First-principles data

| crystal | symmetry | theory | result |
|---|---|---|---|
| Ag5Au5Ga2 | C2/m, monoclinic | DFT-r2SCAN | electronic density of states N(E_F) with SO coupling 0.27 per eV per atom |
| HfZrRh6 | P4/mmm, tetragonal | DFT-r2SCAN | electronic density of states N(E_F) with SO coupling 0.77 per eV per atom; E_coh (SOC) 6.15 eV atom⁻¹ |
| Au5GaSn4 | P1, triclinic | DFT-r2SCAN | electronic density of states N(E_F) with SO coupling 0.37 per eV per atom |
| NiIrZn2 | Fm-3m, cubic | DFT-r2SCAN | electronic density of states N(E_F) with SO coupling 0.38 per eV per atom; E_coh (SOC) 3.71 eV atom⁻¹ |
| PdPtAgGa | P4mm, tetragonal | DFT-r2SCAN | electronic density of states N(E_F) with SO coupling 0.27 per eV per atom |
| Ba2Pt4GaGe3 | P-4m2, tetragonal | DFT-r2SCAN | electronic density of states N(E_F) with SO coupling 0.61 per eV per atom |
| TiRuIrIn | F-43m, cubic | DFT-r2SCAN | electronic density of states N(E_F) with SO coupling 0.07 per eV per atom |
| Ag2Au2Al | Cmc21, orthorhombic | DFT-r2SCAN | electronic density of states N(E_F) with SO coupling 0.29 per eV per atom |
| Sc2Rh3Pt3 | Pmmm, orthorhombic | DFT-r2SCAN | electronic density of states N(E_F) with SO coupling 0.72 per eV per atom; E_coh (SOC) 5.80 eV atom⁻¹ |
| Hf3Zr3MnSn2 | P-62m, hexagonal | DFT-r2SCAN | electronic density of states N(E_F) with SO coupling 0.69 per eV per atom |
| InPa2Se6 | C2/m | r2SCAN+rVV10 | electronic density of states N(E_F) with SO coupling 0.41 per eV per atom |
| Sc5PtCu4 | P4/mmm, tetragonal | DFT-r2SCAN | electronic density of states N(E_F) with SO coupling 0.59 per eV per atom; E_coh (SOC) 4.56 eV atom⁻¹ |